DFT results

| Crystal | Space group | System | Method | Density of states within about 0.2 eV of the Fermi level [states/eV per atom] |
|---|---|---|---|---|
| intermetallic MgAu4Zn2Al(10-10) surface | R-3m | 3.9 Å thick film | PBEsol+D3(BJ) | 0.288 |